We ran r²SCAN on InZr2S4 (indium zirconium sulfide) (P2/m, no. 10) and found that its total magnetic moment per atom is 0.00 μB/atom. We ran r²SCAN on a neutral S vacancy in Cu2BeGeS4 (I-4) and found that its change in net magnetic moment per vacancy is 0.00 μ_B. When intermetallic ScZr (P-6m2, no. 187) is calculated with r²SCAN, the compression modulus is 75 GPa. We ran r²SCAN on MnRh4 (I4/m) and found that its atomic volume is 13.7 Å³/atom. We ran the study of a defect (r²SCAN, against HSE06's band edges) on sodium at an interstitial site in Ba2ZnO3 (barium zinc oxide) (C2/c, no. 15) and found that its defect formation enthalpy at mid-gap EF under the growth conditions most favourable to the defect is 1.27 eV and its midgap interstitial formation energy E_form relative to the elemental phase is 1.02 eV. When the (10-11) surface of Hf3Se2 (P63/mmc) is calculated with r²SCAN+D4, the surface energy σ is 1.77 J/m^2. When Sc6WO12 (scandium tungsten oxide) (R-3, no. 148) is calculated with r²SCAN, the ε_STH − ε_VBM is 1.90 eV, the self-trapping energy of the hole polaron is 0.60 eV and the depth of the self-trapped hole level on O is 1.90 eV. We ran r²SCAN on Ti4TaAl3 (P4/mmm) and found that its mass per unit volume is 5.75 g/cm³, its ΔE vs. competing phases is 35 meV atom⁻¹, its cohesive energy of the solid is 5.01 eV atom⁻¹ and its electronic density of states at the Fermi level N(EF) is 0.48 per eV per atom.